DFT results

## Fe5Ta3B2 [P4/mbm]
DFT-r2SCAN results
ρ_calc: 12.36 g cm⁻³
formation energy with respect to competing phases: 120 meV atom⁻¹
crystal binding energy relative to isolated atoms: 6.22 eV per atom
DOS(E_F): 0.29 per eV per atom

## AuNi3As2Se2 [P-3m1]
DFT-r2SCAN results
ρ_calc: 8.76 g cm⁻³
formation energy with respect to competing phases: 134 meV atom⁻¹
crystal binding energy relative to isolated atoms: 3.67 eV per atom
DOS(E_F): 0.47 per eV per atom

## LiCoO2 (lithium cobalt oxide) [Fd-3m]
DFT-r2SCAN results
ρ_calc: 5.14 g cm⁻³
formation energy with respect to competing phases: -52 meV atom⁻¹
crystal binding energy relative to isolated atoms: 4.75 eV per atom
experimental value: LiCoO2 (layered rhombohedral, R-3m): density = 5.05 g/cm³

## YLiNa2F6 [P21/c]
DFT-r2SCAN results
ρ_calc: 3.33 g cm⁻³
crystal binding energy relative to isolated atoms: 4.86 eV per atom

## Cu3Cl4 [P-43m]
r2SCAN+D3 results
ρ_calc: 3.89 g cm⁻³
DOS(E_F): 0.764 per eV per atom

## GaCu [Cmcm]
r2SCAN+rVV10 results
ρ_calc: 8.12 g cm⁻³
crystal binding energy relative to isolated atoms: 3.60 eV per atom
DOS(E_F): 0.254 per eV per atom

## Sb2TeSe2 [R3m]
r2SCAN+rVV10 results
ρ_calc: 6.05 g cm⁻³
formation energy with respect to competing phases: 9 meV atom⁻¹
crystal binding energy relative to isolated atoms: 2.93 eV per atom

## ZrSc2S5 [C2/m]
r2SCAN+D3 results
ρ_calc: 3.22 g cm⁻³
formation energy with respect to competing phases: 24 meV atom⁻¹

## TcNaAs [P4/nmm]
r2SCAN+rVV10 results
ρ_calc: 5.74 g cm⁻³
formation energy with respect to competing phases: 37 meV atom⁻¹
crystal binding energy relative to isolated atoms: 3.96 eV per atom
DOS(E_F): 0.36 per eV per atom

## RuMo2Sb7 [I4/mmm]
DFT-r2SCAN results
ρ_calc: 8.78 g cm⁻³
formation energy with respect to competing phases: -17 meV atom⁻¹
crystal binding energy relative to isolated atoms: 3.64 eV per atom

## Cr2CoO5 [C2/c]
DFT-PBE results
ρ_calc: 5.27 g cm⁻³
formation energy with respect to competing phases: 25 meV atom⁻¹
crystal binding energy relative to isolated atoms: 5.24 eV per atom
DOS(E_F): 0.21 per eV per atom

## Sr3H5 [P63/mcm], without spin polarization
DFT-r2SCAN results
ρ_calc: 3.48 g cm⁻³
crystal binding energy relative to isolated atoms: 2.68 eV per atom
DOS(E_F): 0.193 per eV per atom

## NaMnF3 [Fdd2]
r2SCAN+U results
ρ_calc: 3.14 g cm⁻³
formation energy with respect to competing phases: 66 meV atom⁻¹
experimental value: NaMnF3 (Pnma): density = 3.48 g/cm³

## AlOHF2 [C2]
DFT-r2SCAN results
ρ_calc: 3.03 g cm⁻³
crystal binding energy relative to isolated atoms: 5.03 eV per atom

## TcTiO4 [P21/c]
r2SCAN+U results
ρ_calc: 5.39 g cm⁻³
formation energy with respect to competing phases: 5 meV atom⁻¹

## Fe3Ca2O8 [C2]
DFT-r2SCAN results
ρ_calc: 4.17 g cm⁻³
formation energy with respect to competing phases: 19 meV atom⁻¹
crystal binding energy relative to isolated atoms: 5.20 eV per atom